* BaPdZnSb2 (P4/nmm), (110) surface, 4.8 Å film: r2SCAN (remark: doubtful: it includes the strain energy of another functional's geometry) specific surface energy 0.64 J/m2
* PbRu<sub>2</sub>ZrO<sub>6</sub> (R3), Ag on the Pb site (AgPb), sublattice concentration 1/4: r2SCAN density of states N(E) averaged over approximately E<sub>F</sub> ± 0.4 eV 0.392 states/eV per atom, spin polarization near the Fermi level -77.93 %, net magnetic moment of the simulation cell (spin only) 9 Bohr magnetons, highest spin magnetic moment among all atomic sites 0.786 Bohr magnetons
* Ir<sub>2</sub>YO<sub>6</sub> (P-31m): HSE06 net spin moment 0.33 μB per atom
* ordered Mg<sub>0.25</sub>Cd<sub>0.25</sub>Zn<sub>0.5</sub>Te(11-20) (P3m1), film thickness 8.8 Å: PET-MAD-S 1.6 (machine-learned potential) specific surface energy 0.27 J/m2
* MgZr<sub>2</sub>Pd<sub>9</sub> (P4/mmm), neutral antisite Mg on the Pd sublattice (MgPd) (site 2 of 4), 24-atom host supercell: r2SCAN density of states N(E) averaged over approximately E<sub>F</sub> ± 0.4 eV 0.248 states/eV per atom
* Cd<sub>5</sub>ZnS<sub>2</sub>Se<sub>4</sub>(10-10) (P31m), film thickness 18.9 Å: r2SCAN-L E<sub>vac</sub> − E<sub>VBM</sub> 5.82 eV
* MoIr, (110)-cut slab, ~10 Å thick ({100} of the parent cubic lattice), outermost Ir replaced by Rh: HSE06 work function Φ 4.34 eV
* Y<sub>2</sub>ScAu(010) (Imm2), film thickness 7.6 Å: PBEsol specific surface energy 1.08 J/m2
* Bi<sub>3</sub>SbTe<sub>6</sub>(010) (P2<sub>1</sub>/m), film thickness 4.3 Å: LDA E<sub>vac</sub> − E<sub>CBM</sub> 4.08 eV
* ordered Ga<sub>0.625</sub>Al<sub>0.375</sub>As<sub>0.5</sub>Sb<sub>0.5</sub> (Cm), Sn on the Sb site (SnSb) (site 1 of 4), sublattice concentration 1/8: LDA (remark: doubtful) net magnetic moment of the simulation cell (spin only) 0.000 Bohr magnetons, highest spin magnetic moment among all atomic sites 0.000 Bohr magnetons
* ordered Bi<sub>2</sub>Se<sub>1.25</sub>S<sub>0.25</sub>Te<sub>1.5</sub> (Pm): PET-MAD-S 1.6+D3(BJ) (machine-learned potential) modulus of rigidity (Hill average) 19.35 GPa, isotropic Young's modulus in the Voigt–Reuss–Hill (VRH) scheme 48.88 GPa, highest zone-center phonon frequency of the computed cell 202.6 cm^-1, ΔH<sub>mix</sub> relative to Bi<sub>4</sub>Se<sub>3</sub>Te<sub>3</sub> (R3m) and Bi<sub>4</sub>S<sub>3</sub>Te<sub>3</sub> (R3m) -0.351 meV/atom, Poisson's ratio ν<sub>H</sub> in the Hill approximation 0.263
* corundum-type Ti<sub>2</sub>O<sub>3</sub> (R-3c), Au on the Ti site (AuTi), 25% Au-doped: WC density of states N(E) averaged over approximately E<sub>F</sub> ± 0.4 eV 0.673 states/eV per atom